Mo(C₆H₆)₂* → Mo(C₆H₆)* + C₆H₆* on Mo(321) precovered with 10.8 H atoms/nm², 1.67 nm² cell; harmonic transition-state theory on r2SCAN+rVV10//rev-vdW-DF2 (remark: the same calculation in rev-vdW-DF2 missed its lab check on clean surfaces' barriers; no saddle, and the path may rise further; may be too fast, as any rise to the separated fragments isn't counted); log10 γ (reaction probability per gas-phase collision with the surface, no blocking by the layer, 300 °C): 0.0
Cl transfer to the surface (TaCl₅* → TaCl₄* + Cl*) on the Si-terminated TaSi₂(101̄2) slab with a preadsorbed H layer of 13.8 atoms nm⁻², 1.53 nm² cell; harmonic transition-state theory on rev-vdW-DF2 (remark: this method missed its lab check on clean surfaces' barriers; the surface itself rearranges; any barrier to entering the layer is left out; may be too fast, as any rise to the separated fragments isn't counted); log10 γ (reaction probability per gas-phase collision with the surface, no blocking by the layer, 300 °C): -5.6
dissociation of adsorbed CH₃CH₂OH into adsorbed CH₃CH₂O and H on O-precovered Ru(0001) (9.8 O atoms per nm²), 1.02 nm² cell; harmonic transition-state theory on rev-vdW-DF2 (remark: this method missed its lab check on clean surfaces' barriers; any barrier to entering the layer is left out); log10 γ (reaction probability per gas-phase collision with the surface, no blocking by the layer, 300 °C): -2.9
reaction Sc(MeCp)3* → Sc(MeCp)2* + (MeCp)* on Al/Sc-terminated Al3Sc(111) precovered with 2.5 CH3CH(CH2)CH3 per nm², 2.03 nm² cell; harmonic transition-state theory on RPBE//rev-vdW-DF2 (remark: the barrier may be too high, as the path starts above the reactants' lowest state; any barrier to entering the layer is left out; only an estimate, as no saddle converged; may be too fast, as any rise to the separated fragments isn't counted); log10 γ (reaction probability per gas-phase collision with the surface, no blocking by the layer, 300 °C): -32.0
reaction CoCp(CO)2* → CoCp(CO)* + CO* on Si-terminated CoSi2(111) precovered with 5.4 CH3 per nm², 1.49 nm² cell; harmonic transition-state theory on RPBE//rev-vdW-DF2 (remark: the surface itself rearranges; may be too fast, as any rise to the separated fragments isn't counted); log10 γ (reaction probability per gas-phase collision with the surface, no blocking by the layer, 300 °C): -15.8
reaction Rh(cod)(Cp)* → Rh(cod)* + (Cp)* on Rh(211) precovered with 7.3 CO per nm², 1.78 nm² cell, cod: 1,5-cyclooctadiene; harmonic transition-state theory on optB88-vdW//rev-vdW-DF2 (remark: the same calculation in rev-vdW-DF2 missed its lab check on clean surfaces' barriers; may be too fast, as any rise to the separated fragments isn't counted); log10 γ (reaction probability per gas-phase collision with the surface, no blocking by the layer, 300 °C): 0.0
bond-breaking step CH₃CH(CH₃)OH* → CH₃CH(CH₃)O* + hydrogen adatom on iridium (111) with a preadsorbed CO density of 7.8 nm⁻², 1.03 nm² cell; harmonic transition-state theory on optB88-vdW//rev-vdW-DF2 (remark: the same calculation in rev-vdW-DF2 missed its lab check on clean surfaces' barriers; the layer rearranges into a higher form than its reference, and a lower one may exist; any barrier to entering the layer is left out; may be too fast, as any rise to the separated fragments isn't counted); log10 γ (reaction probability per gas-phase collision with the surface, no blocking by the layer, 300 °C): -5.8
SiH₃CH₃* → CH₃* + SiH₃* on silicon-terminated tetragonal WSi₂(112) with 16.9 preadsorbed F/nm², 1.24 nm² cell; harmonic transition-state theory on RPBE//rev-vdW-DF2 (remark: the layer has a lower arrangement that the search missed; the barrier may be too high, as the path starts above the reactants' lowest state; the surface itself rearranges; counts from the reactant's rearranged layer; the top may be too high, as its layer is in a higher form than the reactant's; may include a further rebuilding of the surface; only an estimate, as no saddle converged); log10 γ (reaction probability per gas-phase collision with the surface, no blocking by the layer, 300 °C): -66.2
elementary step Ti(CH₃)Cl₃* → TiCl₃* + CH₃* over the Al termination of Al₃Ti(110) in the presence of preadsorbed carbon (10.7 atoms/nm²), 1.4 nm² cell; harmonic transition-state theory on rev-vdW-DF2 (remark: this method missed its lab check on clean surfaces' barriers; the layer has a lower arrangement that the search missed; the surface itself rearranges; counts from the reactant's rearranged layer; the top may be too high, as its layer is in a higher form than the reactant's; may include a further rebuilding of the surface; any barrier to entering the layer is left out); log10 γ (reaction probability per gas-phase collision with the surface, no blocking by the layer, 300 °C): 0.0
the reaction SiH3CH3* → SiH2CH3* + H* on Si-terminated PtSi(011) (axes b < a < c) precovered with 4.4 PF3 per nm², 1.58 nm² cell; harmonic transition-state theory on RPBE//rev-vdW-DF2 (remark: the layer has a lower arrangement that the search missed; counts from the reactant's rearranged layer; the search may have missed a lower arrangement of the layer; any barrier to entering the layer is left out); log10 γ (reaction probability per gas-phase collision with the surface, no blocking by the layer, 300 °C): -14.3
loss of one H atom from adsorbed AlH₂(CH₃) to the Al/Ru-terminated RuAl(110) surface, leaving AlH(CH₃)* and H*; harmonic transition-state theory on r2SCAN+rVV10//rev-vdW-DF2 (remark: the same calculation in rev-vdW-DF2 missed its lab check on barriers; the slab's lower magnetic state isn't used); log10 γ at 300 °C, γ = reaction probability per gas-surface collision: 0.0
elementary step SiH₃N(CH₃)₂* → N(CH₃)₂* + SiH₃* over the Si termination of Mo₃Si(110) in the presence of preadsorbed molybdenum (17.7 atoms/nm²), 1.35 nm² cell; harmonic transition-state theory on r2SCAN+rVV10//rev-vdW-DF2 (remark: the same calculation in rev-vdW-DF2 missed its lab check on clean surfaces' barriers; may be too fast, as any rise to the separated fragments isn't counted; further bonds break past the saddle); log10 γ at 300 °C, γ = reaction probability per gas-surface collision: 0.0